ferroelectric orthorhombic HfO2, Al–vacancy complex (AlHf–VO) by r2SCAN → binding energy Eb for Al_Hf[0] + V_O[2+] ⇌ (Al_Hf–V_O)[2+] (isolated defects minus complex) 0.90 eV, binding energy Eb for Al_Hf[-] + V_O[2+] ⇌ (Al_Hf–V_O)[+] (isolated defects minus complex) 1.19 eV, binding energy Eb for Al_Hf[-] + V_O[+] ⇌ (Al_Hf–V_O)[0] (isolated defects minus complex) 0.89 eV, binding energy Eb for Al_Hf[-] + V_O[0] ⇌ (Al_Hf–V_O)[-] (isolated defects minus complex) 0.34 eV, binding energy Eb for Al_Hf[-] + V_O[2-] ⇌ (Al_Hf–V_O)[3-] (isolated defects minus complex) -0.31 eV